Relaxed structures from a DFT study of Al(CH3CH(CH2)CH3)3 adsorbed on Al/Ni-terminated NiAl(110) precovered with 1.2 iPr-amd per nm²

They can include metastable forms and reference structures, such as a clean host or a free molecule. Learned potentials proposed many of the starting structures, and made any amorphous part.

A slab (Al57C28H61N4Ni56), relaxed in rev-vdW-DF2 with the first 56 atoms held:
206
Lattice="14.112 0 0 -4.704 11.6418 0 0 0 30" pbc="T T F"
Ni 0 0 6
Ni 7.056 0 6
Al 4.704 0.832 6
Al 11.76 0.832 6
Ni 2.352 1.663 6
Ni 9.408 1.663 6
Al 0 2.495 6
Al 7.056 2.495 6
Ni 4.704 3.326 6
Ni 11.76 3.326 6
Al 2.352 4.158 6
Al 9.408 4.158 6
Ni 0 4.989 6
Ni 7.056 4.989 6
Al -2.352 5.821 6
Al 4.704 5.821 6
Ni 2.352 6.652 6
Ni 9.408 6.652 6
Al 0 7.484 6
Al 7.056 7.484 6
Ni -2.352 8.316 6
Ni 4.704 8.316 6
Al 2.352 9.147 6
Al 9.408 9.147 6
Ni 0 9.979 6
Ni 7.056 9.979 6
Al -2.352 10.81 6
Al 4.704 10.81 6
Ni 3.528 0 8.037
Ni 10.584 0 8.037
Al 1.176 0.832 8.037
Al 8.232 0.832 8.037
Ni 5.88 1.663 8.037
Ni 12.936 1.663 8.037
Al 3.528 2.495 8.037
Al 10.584 2.495 8.037
Ni 1.176 3.326 8.037
Ni 8.232 3.326 8.037
Al -1.176 4.158 8.037
Al 5.88 4.158 8.037
Ni 3.528 4.989 8.037
Ni 10.584 4.989 8.037
Al 1.176 5.821 8.037
Al 8.232 5.821 8.037
Ni -1.176 6.652 8.037
Ni 5.88 6.652 8.037
Al 3.528 7.484 8.037
Al 10.584 7.484 8.037
Ni 1.176 8.316 8.037
Ni 8.232 8.316 8.037
Al -1.176 9.147 8.037
Al 5.88 9.147 8.037
Ni -3.528 9.979 8.037
Ni 3.528 9.979 8.037
Al 1.176 10.81 8.037
Al 8.232 10.81 8.037
Ni 14.096 0.006 10.017
Ni 2.364 1.685 10.049
Ni 9.411 1.672 10.035
Ni -0.005 4.986 10.03
Ni 2.347 6.649 9.993
Ni 9.413 6.647 10.005
Al 7.069 7.491 10.036
Ni 4.715 8.329 10.008
Al 9.397 9.143 10.04
Ni 7.052 9.987 10.044
Al 4.708 0.833 10.054
Al 11.757 0.84 10.073
Al -0.004 2.493 10.07
Al 7.057 2.487 10.069
Ni 11.762 3.33 10.055
Al 2.347 4.156 10.059
Al 9.41 4.157 10.063
Ni 7.03 4.97 10.089
Al -2.352 5.819 10.057
Al 4.704 5.82 10.059
Al -0.005 7.479 10.057
Ni -2.333 8.336 10.082
Al 2.351 9.149 10.069
Al -2.36 10.816 10.053
Al 4.711 10.825 10.055
Ni 2.346 11.618 10.05
Ni 4.705 3.319 10.185
Ni -0.004 9.979 10.166
Ni 3.515 0.043 11.934
Ni 3.493 5.01 11.932
Ni 5.916 6.687 11.923
Ni 1.177 8.275 11.938
Ni -3.568 9.97 11.934
Ni 10.582 0.004 11.996
Ni 5.891 1.597 11.966
Ni 12.928 1.669 12.002
Ni 1.192 3.321 11.983
Ni 8.229 3.334 11.984
Ni 10.605 4.976 11.991
Ni -1.179 6.65 11.972
Ni 8.227 8.323 11.975
Ni 3.549 10.007 11.958
Al 1.161 0.825 12.138
Al 8.275 5.827 12.119
Al 3.534 7.49 12.124
Al 10.562 7.456 12.111
Al 8.234 0.848 12.17
Al 10.577 2.493 12.207
Al -1.158 4.162 12.199
Al 1.174 5.818 12.2
Al 5.875 9.152 12.176
Al 8.229 10.819 12.184
Al 5.877 4.132 12.401
Al -1.193 9.162 12.386
Al 3.562 2.514 12.476
Al 1.123 10.774 12.475
H 6.706 5.952 14.024
H -3.065 8.771 14.094
H 3.065 10.271 14.083
N 5.483 4.354 14.318
N -1.13 9.333 14.344
H 3.007 0.824 14.42
N 3.896 2.661 14.418
N 1.049 10.139 14.37
H 1.223 2.538 14.75
C 6.259 5.467 14.921
C 4.637 3.597 15.028
H -1.829 6.806 15.008
C -2.401 8.899 14.978
C -0.014 9.632 15.02
C 2.4 10.203 14.983
H 7.096 0.731 15.198
C 3.151 1.627 15.178
H 8.034 4.252 15.21
H 4.432 6.632 15.183
H 2.547 8.039 15.174
H -3.206 10.893 15.231
H 10.996 0.069 15.284
H 5.938 7.567 15.283
H 7.737 10.686 15.341
H -0.821 3.352 15.366
H 6.123 9.961 15.51
C 1.759 2.087 15.601
C 5.462 6.612 15.563
C -2.361 7.527 15.647
H 1.147 4.896 15.74
C 2.893 8.945 15.698
H 3.992 8.95 15.674
H 12.108 4.565 15.846
C 7.441 4.996 15.762
H 10.718 7.158 15.773
C -3.159 9.948 15.789
C 6.737 10.833 15.787
C 2.687 11.48 15.773
H 9.92 9.592 15.921
H 4.963 0.796 16.041
H 1.165 1.235 15.966
H 8.096 5.855 15.987
H 3.77 11.545 15.966
C -1.362 3.755 16.242
H 0.037 6.203 16.163
C 3.914 0.953 16.319
H 1.802 2.828 16.408
H 9.122 2.354 16.471
C 4.522 3.815 16.519
C 0.062 9.357 16.504
H -1.245 11.618 16.506
C 0.601 5.356 16.579
H -1.889 7.543 16.638
H 7.127 4.554 16.717
H 5.44 6.576 16.663
H 0.415 8.329 16.675
H 2.175 11.505 16.747
H 4.693 4.861 16.771
H 2.589 8.883 16.752
H -2.751 10.138 16.793
H 3.532 3.54 16.889
Al 11.622 2.326 17.02
H -0.921 9.447 16.972
H 0.746 10.046 17.008
H 5.272 3.22 17.058
H 13.418 0.463 17.208
C -0.352 4.355 17.246
H 3.873 1.507 17.265
H 1.343 5.753 17.295
C 6.841 11.013 17.302
C 9.699 2.663 17.365
H 9.565 3.763 17.413
C 12.405 0.607 17.633
H 8.394 9.515 17.618
H 0.264 3.531 17.655
H 6.74 8.863 17.725
H 5.818 11.18 17.692
H 7.038 2.028 17.848
C 7.371 9.735 17.964
H -1.77 5.783 18.091
C -1.075 5.001 18.434
H 9.174 0.933 18.554
C 9.077 2.033 18.625
H 12.557 0.668 18.73
C 7.582 2.35 18.748
H 7.429 3.437 18.866
H -1.67 4.264 19.002
H -0.366 5.461 19.141
H 7.406 9.842 19.059
H 7.128 1.851 19.62
H 10.875 2.187 19.871
C 9.813 2.483 19.89
H 9.771 3.581 19.988
H 9.368 2.048 20.798

A slab (Al57C28H61N4Ni56), relaxed in rev-vdW-DF2 with the first 56 atoms held:
206
Lattice="14.112 0 0 -4.704 11.6418 0 0 0 30" pbc="T T F"
Ni 0 0 6
Ni 7.056 0 6
Al 4.704 0.832 6
Al 11.76 0.832 6
Ni 2.352 1.663 6
Ni 9.408 1.663 6
Al 0 2.495 6
Al 7.056 2.495 6
Ni 4.704 3.326 6
Ni 11.76 3.326 6
Al 2.352 4.158 6
Al 9.408 4.158 6
Ni 0 4.989 6
Ni 7.056 4.989 6
Al -2.352 5.821 6
Al 4.704 5.821 6
Ni 2.352 6.652 6
Ni 9.408 6.652 6
Al 0 7.484 6
Al 7.056 7.484 6
Ni -2.352 8.316 6
Ni 4.704 8.316 6
Al 2.352 9.147 6
Al 9.408 9.147 6
Ni 0 9.979 6
Ni 7.056 9.979 6
Al -2.352 10.81 6
Al 4.704 10.81 6
Ni 3.528 0 8.037
Ni 10.584 0 8.037
Al 1.176 0.832 8.037
Al 8.232 0.832 8.037
Ni 5.88 1.663 8.037
Ni 12.936 1.663 8.037
Al 3.528 2.495 8.037
Al 10.584 2.495 8.037
Ni 1.176 3.326 8.037
Ni 8.232 3.326 8.037
Al -1.176 4.158 8.037
Al 5.88 4.158 8.037
Ni 3.528 4.989 8.037
Ni 10.584 4.989 8.037
Al 1.176 5.821 8.037
Al 8.232 5.821 8.037
Ni -1.176 6.652 8.037
Ni 5.88 6.652 8.037
Al 3.528 7.484 8.037
Al 10.584 7.484 8.037
Ni 1.176 8.316 8.037
Ni 8.232 8.316 8.037
Al -1.176 9.147 8.037
Al 5.88 9.147 8.037
Ni -3.528 9.979 8.037
Ni 3.528 9.979 8.037
Al 1.176 10.81 8.037
Al 8.232 10.81 8.037
Ni 9.415 1.672 10.028
Ni -0.006 4.981 10.025
Ni 9.413 6.65 10.015
Ni 2.353 6.651 9.992
Al 7.071 7.487 10.045
Ni 4.72 8.323 10.012
Ni 7.057 9.98 10.047
Al -2.36 10.809 10.047
Ni 9.397 11.638 10.02
Al 4.705 0.828 10.051
Al 11.759 0.835 10.071
Ni 2.365 1.682 10.054
Al -0.008 2.488 10.061
Al 7.059 2.491 10.061
Ni 11.759 3.328 10.051
Al 2.349 4.156 10.058
Al 9.407 4.159 10.066
Ni 7.03 4.971 10.092
Al 4.708 5.82 10.067
Al 11.756 5.818 10.054
Al 0.001 7.478 10.055
Ni -2.325 8.332 10.083
Al 2.357 9.147 10.059
Al 9.408 9.143 10.054
Al 4.715 10.821 10.053
Ni 2.343 11.618 10.054
Ni 4.704 3.319 10.177
Ni -0.003 9.972 10.163
Ni 3.511 0.017 11.928
Ni 5.892 1.605 11.949
Ni 3.495 5.005 11.936
Ni 5.923 6.675 11.947
Ni 1.196 8.282 11.93
Ni 3.55 9.996 11.946
Ni 10.585 -0.001 11.993
Ni 12.929 1.667 11.995
Ni 1.173 3.321 11.964
Ni 8.217 3.336 11.989
Ni 10.602 4.983 11.991
Ni -1.175 6.643 11.954
Ni 8.23 8.322 11.984
Ni -3.529 9.975 11.961
Al 1.159 0.821 12.13
Al 8.241 0.851 12.142
Al 8.27 5.825 12.139
Al 3.538 7.489 12.14
Al 10.567 7.474 12.127
Al 10.574 2.495 12.2
Al -1.168 4.161 12.192
Al 1.176 5.82 12.18
Al 5.877 9.148 12.187
Al 8.24 10.812 12.183
Al 5.856 4.114 12.424
Al -1.169 9.163 12.445
Al 3.543 2.49 12.452
Al 1.136 10.78 12.463
H 6.336 6.066 14.035
H -2.542 7.942 14.216
H 3.024 10.918 14.162
N 5.399 4.279 14.335
H 2.365 1.137 14.35
N 3.737 2.648 14.414
N -0.933 9.17 14.404
N 1.084 10.343 14.398
H 1.1 3.207 14.639
C 6.036 5.479 14.94
C 4.565 3.494 15.039
C 2.365 10.741 15.042
H 6.545 1.209 15.13
C 2.717 1.843 15.133
H 8.005 4.564 15.067
H 4.115 6.47 15.148
C -1.988 8.369 15.078
C 0.117 9.686 15.058
H 6.548 11.171 15.094
H -3.414 10.001 15.191
H -0.68 6.643 15.287
H 2.986 8.675 15.328
H 12.898 0.112 15.423
H 11.516 1.226 15.513
C 1.504 2.687 15.523
H 5.517 7.451 15.634
C 11.844 0.194 15.743
C 7.346 5.201 15.679
C 5.086 6.437 15.668
C 7.015 0.444 15.77
C -1.506 7.126 15.832
C -3.052 9.175 15.824
C 3.117 9.652 15.816
H 4.193 9.892 15.793
H 0.71 2.038 15.929
H 7.871 6.154 15.866
H -2.336 6.402 15.882
H 4.151 0.46 16.003
H 8.042 0.776 15.996
H 10.202 8.516 16.035
C 3.186 0.917 16.259
H 1.75 3.442 16.282
H 2.446 0.112 16.363
C 4.615 3.518 16.549
H 7.201 4.702 16.647
C 0.223 9.509 16.556
H 6.465 0.397 16.723
H 4.907 6.191 16.724
H 9.572 2.726 16.784
H -0.622 4.428 16.848
H 0.729 8.562 16.794
H -2.707 9.586 16.785
H 5.013 2.557 16.9
H 5.276 4.295 16.924
H -1.183 7.327 16.862
H 6.802 9.339 16.853
H 2.822 9.567 16.871
H 3.623 3.655 16.996
H -0.767 9.488 17.018
H 0.792 10.322 17.013
H 3.266 1.411 17.236
H 8.456 9.884 17.224
C 6.991 11.492 17.225
H 1.57 5.435 17.523
C 7.392 10.034 17.474
H 5.919 11.593 17.489
H 13.581 0.73 17.846
C 9.979 3.079 17.751
H 9.802 4.173 17.763
H 7.271 2.472 17.888
Al 11.925 2.72 17.883
C -0.902 4.226 17.901
C 12.505 0.835 18.092
H -1.442 5.137 18.226
H 0.914 3.17 18.414
H 7.252 9.755 18.529
C 1.309 5.276 18.581
H 9.298 1.333 18.829
C 0.371 4.073 18.751
C 9.195 2.432 18.913
C 7.701 2.762 18.857
H 0.817 6.196 18.94
H 7.543 3.847 18.984
H 12.424 0.547 19.159
H 2.245 5.151 19.151
H 7.138 2.245 19.652
C 0.024 3.872 20.229
C 9.777 2.853 20.267
H 10.831 2.541 20.38
H -0.576 2.96 20.382
H 9.741 3.95 20.377
H -0.561 4.726 20.609
H 0.927 3.78 20.852
H 9.219 2.413 21.108

A slab (Al57C28H61N4Ni56), relaxed in rev-vdW-DF2 with the first 56 atoms held:
206
Lattice="14.112 0 0 -4.704 11.6418 0 0 0 30" pbc="T T F"
Ni 0 0 6
Ni 7.056 0 6
Al 4.704 0.832 6
Al 11.76 0.832 6
Ni 2.352 1.663 6
Ni 9.408 1.663 6
Al 0 2.495 6
Al 7.056 2.495 6
Ni 4.704 3.326 6
Ni 11.76 3.326 6
Al 2.352 4.158 6
Al 9.408 4.158 6
Ni 0 4.989 6
Ni 7.056 4.989 6
Al -2.352 5.821 6
Al 4.704 5.821 6
Ni 2.352 6.652 6
Ni 9.408 6.652 6
Al 0 7.484 6
Al 7.056 7.484 6
Ni -2.352 8.316 6
Ni 4.704 8.316 6
Al 2.352 9.147 6
Al 9.408 9.147 6
Ni 0 9.979 6
Ni 7.056 9.979 6
Al -2.352 10.81 6
Al 4.704 10.81 6
Ni 3.528 0 8.037
Ni 10.584 0 8.037
Al 1.176 0.832 8.037
Al 8.232 0.832 8.037
Ni 5.88 1.663 8.037
Ni 12.936 1.663 8.037
Al 3.528 2.495 8.037
Al 10.584 2.495 8.037
Ni 1.176 3.326 8.037
Ni 8.232 3.326 8.037
Al -1.176 4.158 8.037
Al 5.88 4.158 8.037
Ni 3.528 4.989 8.037
Ni 10.584 4.989 8.037
Al 1.176 5.821 8.037
Al 8.232 5.821 8.037
Ni -1.176 6.652 8.037
Ni 5.88 6.652 8.037
Al 3.528 7.484 8.037
Al 10.584 7.484 8.037
Ni 1.176 8.316 8.037
Ni 8.232 8.316 8.037
Al -1.176 9.147 8.037
Al 5.88 9.147 8.037
Ni -3.528 9.979 8.037
Ni 3.528 9.979 8.037
Al 1.176 10.81 8.037
Al 8.232 10.81 8.037
Ni 7.061 0.016 10.018
Al 4.716 0.842 10.03
Al 11.752 0.836 10.043
Ni 2.352 1.66 10.002
Ni 9.407 1.675 10.045
Al -0.017 2.492 10.025
Ni 4.724 3.324 10.015
Ni 11.736 3.32 10.034
Ni 7.066 4.98 10.037
Al 4.719 5.824 10.044
Ni 9.405 6.649 10.043
Al 7.048 7.473 10.039
Ni 4.671 8.301 10.046
Al 2.345 9.161 10.038
Ni 7.057 9.964 10.004
Al 4.699 10.813 10.037
Al 7.073 2.507 10.09
Al 2.363 4.172 10.072
Al 9.401 4.155 10.079
Ni 0.024 4.999 10.072
Al 11.752 5.815 10.055
Al 0.002 7.48 10.076
Ni -2.338 8.33 10.122
Al 9.441 9.155 10.127
Ni -0.037 9.976 10.087
Ni -4.689 11.631 10.061
Ni 2.374 6.665 10.154
Al -2.38 10.788 10.166
Ni 10.557 0.007 11.947
Ni 1.121 3.313 11.918
Ni 3.605 5.027 11.943
Ni 1.208 8.344 11.942
Ni 3.516 9.976 11.946
Ni 3.609 0.094 11.952
Ni 5.869 1.67 11.976
Ni 12.93 1.664 11.958
Ni 10.567 4.977 11.997
Ni -1.183 6.632 11.972
Ni 5.86 6.657 11.975
Ni 8.171 8.273 11.96
Al 1.208 0.872 12.118
Al 3.531 2.534 12.128
Ni 8.265 3.341 12.086
Al -1.21 4.158 12.142
Al 5.856 9.144 12.075
Al 1.209 10.834 12.148
Al 8.158 10.824 12.061
Al 8.225 0.839 12.171
Al 10.579 2.479 12.248
Al 5.901 4.16 12.205
Al 8.203 5.813 12.194
Al 10.557 7.457 12.154
Ni -3.638 10.027 12.339
Al 1.215 5.871 12.407
Al -1.183 9.166 12.354
Al 3.542 7.524 12.578
H 1.126 3.699 13.81
H 0.398 8.157 14.159
N 1.793 5.574 14.288
N -1.238 9.372 14.269
N -3.455 10.116 14.337
H 7.583 10.459 14.314
H 5.282 9.622 14.437
H 13.678 0.834 14.483
H 9.42 5.816 14.587
N 3.369 7.294 14.552
H 8.317 8.846 14.591
H 6.159 7.287 14.698
H 7.422 1.224 14.845
C 1.355 4.239 14.774
H 11.156 1.806 14.875
H 5.605 3.056 14.9
Al 8.882 3.36 14.871
C -2.283 9.891 14.941
H 3.623 10.008 14.914
H -0.741 4.769 14.984
C -0.141 8.67 14.99
C 8.215 9.864 14.997
H 1.206 10.388 15.04
H 2.331 2.341 15.091
H 3.449 3.71 15.067
C 2.592 6.329 15.066
H 4.952 0.732 15.186
C 4.527 9.464 15.221
H 11.404 3.499 15.3
H -1.392 6.934 15.327
C 9.564 10.522 15.27
C -0.006 0.393 15.4
C 10.708 2.651 15.43
C 2.454 3.387 15.409
C 8.873 5.315 15.414
H 7.856 5.752 15.39
C 7.443 2.098 15.527
C 0.029 4.193 15.52
C 4.271 7.991 15.514
H 0.95 0.895 15.601
H -0.313 3.149 15.572
C 5.594 7.232 15.644
C 0.939 9.521 15.662
C 6.002 2.544 15.805
H 10.379 7.577 15.835
H 1.839 8.903 15.762
H 5.433 6.168 15.87
C -0.679 7.558 15.888
H 7.649 9.809 15.942
C 5.099 1.341 16.092
H 4.923 9.93 16.135
H 13.416 0.624 16.226
H 0.144 6.917 16.221
H 9.845 10.138 16.258
H 6.212 7.67 16.444
C -2.093 10.273 16.4
H 9.533 0.419 16.483
H 4.107 1.642 16.463
H 7.843 1.698 16.483
H 2.442 3.4 16.509
H 0.081 4.579 16.549
H 3.781 7.984 16.496
C 2.582 6.098 16.566
H -2.495 11.276 16.589
H 11.276 0.214 16.742
H 10.576 5.238 16.737
C 9.588 5.736 16.716
C 9.844 7.247 16.74
H 0.684 9.887 16.666
H -1.038 10.299 16.655
H 6.544 4.424 16.78
H 8.885 7.79 16.781
H -1.184 7.942 16.784
H 5.565 0.704 16.864
C 10.59 2.268 16.932
H 1.856 5.339 16.85
H 3.569 5.799 16.948
C 5.942 3.528 16.973
C 10.384 0.761 17.088
H 2.295 7.026 17.083
H -2.596 9.577 17.086
H 4.906 3.841 17.182
H 9.695 2.752 17.369
H 12.71 2.244 17.475
H 10.436 7.539 17.625
H 11.926 3.822 17.705
C 11.775 2.735 17.787
H 6.333 3.055 17.891
H 8.613 4.278 18.048
C 8.836 5.352 17.993
H 7.876 5.892 18.049
H 10.196 0.481 18.138
H 11.609 2.497 18.851
H 9.421 5.622 18.888

A slab (Al57C28H61N4Ni56), relaxed in rev-vdW-DF2 with the first 56 atoms held:
206
Lattice="14.112 0 0 -4.704 11.6418 0 0 0 30" pbc="T T F"
Ni 0 0 6
Ni 7.056 0 6
Al 4.704 0.832 6
Al 11.76 0.832 6
Ni 2.352 1.663 6
Ni 9.408 1.663 6
Al 0 2.495 6
Al 7.056 2.495 6
Ni 4.704 3.326 6
Ni 11.76 3.326 6
Al 2.352 4.158 6
Al 9.408 4.158 6
Ni 0 4.989 6
Ni 7.056 4.989 6
Al -2.352 5.821 6
Al 4.704 5.821 6
Ni 2.352 6.652 6
Ni 9.408 6.652 6
Al 0 7.484 6
Al 7.056 7.484 6
Ni -2.352 8.316 6
Ni 4.704 8.316 6
Al 2.352 9.147 6
Al 9.408 9.147 6
Ni 0 9.979 6
Ni 7.056 9.979 6
Al -2.352 10.81 6
Al 4.704 10.81 6
Ni 3.528 0 8.037
Ni 10.584 0 8.037
Al 1.176 0.832 8.037
Al 8.232 0.832 8.037
Ni 5.88 1.663 8.037
Ni 12.936 1.663 8.037
Al 3.528 2.495 8.037
Al 10.584 2.495 8.037
Ni 1.176 3.326 8.037
Ni 8.232 3.326 8.037
Al -1.176 4.158 8.037
Al 5.88 4.158 8.037
Ni 3.528 4.989 8.037
Ni 10.584 4.989 8.037
Al 1.176 5.821 8.037
Al 8.232 5.821 8.037
Ni -1.176 6.652 8.037
Ni 5.88 6.652 8.037
Al 3.528 7.484 8.037
Al 10.584 7.484 8.037
Ni 1.176 8.316 8.037
Ni 8.232 8.316 8.037
Al -1.176 9.147 8.037
Al 5.88 9.147 8.037
Ni -3.528 9.979 8.037
Ni 3.528 9.979 8.037
Al 1.176 10.81 8.037
Al 8.232 10.81 8.037
Ni 0.014 0.007 10.02
Al 4.69 0.822 10.046
Ni 2.348 1.669 10.048
Al 0.004 2.51 10.042
Ni 4.688 3.323 10.024
Al 9.4 4.154 10.027
Ni -0.016 5.005 10.047
Ni 7.039 4.999 9.994
Ni 2.354 6.675 10.023
Al 7.047 7.478 10.046
Ni 4.7 8.319 10.039
Al 2.365 9.168 10.043
Ni 0.006 9.974 10.021
Ni 7.05 9.967 10.008
Ni 7.066 0.023 10.08
Al 11.758 0.832 10.079
Al 7.05 2.493 10.067
Ni 11.747 3.319 10.056
Al 2.349 4.162 10.06
Al -2.332 5.842 10.148
Al 4.695 5.821 10.059
Ni 9.436 6.664 10.095
Al -0.027 7.481 10.111
Ni -2.37 8.302 10.13
Al 9.407 9.154 10.073
Al -2.343 10.816 10.057
Al 4.697 10.81 10.056
Ni 9.406 1.661 10.184
Ni 8.234 3.355 11.937
Ni 3.529 0.027 12
Ni 5.827 1.646 11.952
Ni 12.984 1.683 11.954
Ni 1.155 3.327 11.986
Ni 10.507 4.903 11.963
Ni 3.542 4.992 11.989
Ni 5.869 6.659 11.975
Ni 1.256 8.342 11.95
Ni 8.189 8.296 11.953
Ni -3.507 10.001 11.971
Ni 3.532 10.001 11.998
Ni 5.863 11.586 11.954
Al -1.195 4.177 12.138
Al 5.876 4.16 12.139
Al 1.222 5.798 12.083
Al 8.182 5.791 12.123
Al 8.238 10.802 12.14
Al 1.178 0.828 12.201
Al 3.51 2.516 12.189
Ni -1.139 6.724 12.237
Al 3.547 7.493 12.177
Al 5.874 9.146 12.201
Al -1.146 9.214 12.159
Al 1.171 10.803 12.165
Al 10.555 7.467 12.348
Al 8.237 0.841 12.432
Al 10.584 2.459 12.419
H 6.243 1.519 14.013
H 0.831 7.451 14.001
H 12.537 1.949 14.097
H 8.631 7.724 14.121
N -1.18 7.186 14.202
N 8.261 1.464 14.32
N 10.511 1.973 14.327
N 10.632 7.392 14.282
H 0.485 5.127 14.802
C 6.907 1.554 14.916
C -2.302 7.309 14.918
C 0.152 7.28 14.864
C 9.368 1.782 15.001
C 11.843 1.931 14.974
H 6.973 3.722 14.977
H 8.975 5.41 14.995
H 5.152 7.051 15.012
C 9.334 7.555 14.973
H 7.103 11.409 15.059
H 11.974 4.09 15.193
H 2.067 11.049 15.181
H 3.911 5.816 15.28
H -0.108 9.396 15.336
H 9.639 9.679 15.294
H 1.617 2.723 15.515
C 0.623 5.971 15.497
C 6.564 2.89 15.573
H 5.467 2.999 15.592
C 6.505 0.323 15.729
C 12.169 0.608 15.671
H 3.197 1.933 15.673
H 1.698 6.046 15.721
C 8.817 6.281 15.652
C 0.4 8.509 15.748
H 1.482 8.719 15.743
H 13.262 0.51 15.764
C 12.204 3.184 15.778
H 3.069 3.707 15.785
C 4.729 6.369 15.769
H 7.735 6.383 15.834
C 9.19 8.822 15.82
H 5.413 0.326 15.881
H -0.826 3.181 15.986
H 5.524 5.635 16.012
H 8.118 9.036 15.96
C 2.575 2.76 16.06
H 0.103 5.723 16.435
C -2.262 7.379 16.428
C 9.327 1.992 16.496
H 6.933 2.982 16.603
H 9.294 6.067 16.621
H 6.98 0.275 16.721
H 11.744 0.507 16.681
H 9.232 3.069 16.711
H 11.677 3.252 16.74
H 3.485 7.827 16.724
H -1.406 6.838 16.833
H -2.197 8.425 16.762
H 0.097 8.382 16.796
H 9.643 8.743 16.818
H 10.945 6.947 16.858
H 5.79 8.661 16.867
H 8.489 1.472 16.964
H 10.248 1.647 16.968
C 4.272 7.107 17.028
H 0.671 1.266 17.382
H 2.245 0.451 17.549
C 2.383 2.623 17.572
C 5.427 7.927 17.605
H 2.676 5.798 17.71
C 1.648 1.315 17.888
H 4.411 1.932 17.938
H 1.735 3.458 17.908
H 6.276 7.28 17.881
C 3.674 6.124 18.057
C 3.727 2.717 18.318
Al 4.689 4.448 18.403
H 7.235 4.99 18.412
H 5.12 8.476 18.509
H 6.909 3.326 18.905
H 1.478 1.203 18.97
H 3.488 6.652 19.013
C 6.575 4.372 19.051
H 3.57 2.444 19.384
H 7.309 6.839 20.147
C 6.794 4.75 20.532
H 5.598 6.578 20.538
H 7.833 4.488 20.814
C 6.624 6.25 20.775
H 5.954 2.868 21.273
H 4.804 4.227 21.269
C 5.861 3.951 21.447
H 6.822 6.507 21.828
H 6.069 4.146 22.51
